| Compound | Space group | System | Method | E_vac − E_CBM [eV] |
|---|---|---|---|---|
| (101) AlHO₄Sr₃ surface | I4/mcm | terminated by half a layer of HO₂ over Sr, O, SrAl, O, Sr, HO₂ and Sr, from the bulk band edges | HSE06 hybrid DFT | -0.2 |